First-principles data

Formula  Space group  Theory  Density ρ [g cm⁻³]  Signed distance to the hull of all other phases (positive above) [meV per atom]  Cohesive energy (E_coh) [eV/atom]  N(EF) [per eV per atom]
Ti6CuGa  F4132  r2SCAN meta-GGA  5.55  14  4.56  0.78